DFT results

* ferroelectric orthorhombic HfO2, H at an interstitial site paired with Mg incorporated on the Hf sublattice (H_i–Mg_Hf), defect charge 0, electron spin 1/2, point symmetry ~C1: DD-PBE0 on HSE06 geometries (remark: this charge is never the stable one; the electron may be partly the host's own) net spin magnetization summed over all H sites 0.00 electrons, net spin magnetization summed over all Hf sites -0.02 electrons, net spin magnetization summed over all Mg sites -0.01 electrons, net spin magnetization summed over all O sites 1.03 electrons